compound & case & theory & remark & result \\
\hline
α-Al$_2$O$_3$ & La$_{Al}$–F$_{O}$ center, charge 0, spin 1/2, about C1 symmetry, nucleus: Al with 5 O at 1.78 to 2.07 Å, 2.79 Å from the atom with the most spin & DD-PBE0 on HSE06 geometries & this charge is never the stable one; the sign means little, as η is near 1 & quadrupole coupling eQVzz/h of ²⁷Al -4.79 MHz \\
AlN & Li$_{Al}$–B$_{Al}$ center, charge -1, spin 1/2, about C1 symmetry, nucleus: Al with 4 N at 1.88 to 1.93 Å, 4.31 Å from the atom with the most spin & HSE06 hybrid DFT & - & quadrupole coupling eQVzz/h of ²⁷Al 2.89 MHz; field-gradient asymmetry η 0.57; net spin on the atom (in its Voronoi cell) 0.010 electrons; net s spin on the atom (in its PAW sphere) 0.001 electrons; net p spin on the atom (in its PAW sphere) 0.005 electrons; net d spin on the atom (in its PAW sphere) 0.002 electrons \\